| formula | space group | case | theory | result | experiment |
|---|---|---|---|---|---|
| orthorhombic platinum silicide(010) surface | Pnma, no. 62 | 7.3 Å film | PW91 | work function Φ 4.95 eV | PtSi (Pnma): work function = 5.4 eV (300 K) |
| aluminum diboride(11-20) surface | P6/mmm, no. 191 | 7.5 Å film | rSCAN | N(E) within ~0.2 eV of EF 0.158 states/eV per atom | - |